Crystal & System & Theory & Remark & Segregation energy from a substitutional site in bulk Cu (negative if bound) (most stable site) [eV] \\
\hline
S at the fcc Cu Σ7(111) twist grain boundary & one segregated atom for every 1.16 nm² of boundary & r²SCAN & this method missed its lab check & -0.53 \\